Calculated properties

When Mg on Al's site next to Zn on Al's site in wurtzite AlN in P63mc (charge +1, spin 3/2, about C1 symmetry, nucleus: N with 2 Al at 1.87 Å, 1 Zn at 2.00 Å and 1 Mg at 2.04 Å, 3.31 Å from the atom with the most spin) is calculated with HSE (remark: the ground state is unsure), the isotropic ¹⁴N hfcc is 4.65 MHz, the ¹⁴N anisotropic hyperfine constant b (A∥ = a + 2b) is 8.35 MHz, the ¹⁴N quadrupole coupling constant e²qQ/h is 4.79 MHz, the η is 0.16, the net unpaired spin inside the atomic Voronoi polyhedron is 0.552 electrons and the site-projected net spin of s character (PAW sphere) is 0.012 electrons. When the V_N–Hᵢ center in c-boron nitride (charge +1, spin 1/2, about C3v symmetry, nucleus: N with 4 B at 1.54 to 1.56 Å, 2.21 Å from the atom with the most spin, mean of 3 alike) is calculated with HSE, the isotropic ¹⁴N hfcc is 4.17 MHz, the ¹⁴N anisotropic hyperfine constant b (A∥ = a + 2b) is 0.96 MHz, the net unpaired spin inside the atomic Voronoi polyhedron is 0.012 electrons, the site-projected net spin of s character (PAW sphere) is 0.001 electrons and the integrated p spin density inside the atomic PAW sphere is 0.007 electrons. When Rh on Ga's site in wurtzite GaN in P63mc (charge +1, spin 1/2, about C1 symmetry, nucleus: N with 3 Ga at 1.94 to 1.98 Å and 1 Rh at 2.00 Å, 2.0 Å from the atom with the most spin) is calculated with PBEsol on HSE06 geometries, the isotropic ¹⁴N hfcc is 18.1 MHz, the ¹⁴N anisotropic hyperfine constant b (A∥ = a + 2b) is 7.78 MHz, the ¹⁴N quadrupole coupling constant e²qQ/h is 0.86 MHz and the net unpaired spin inside the atomic Voronoi polyhedron is 0.156 electrons.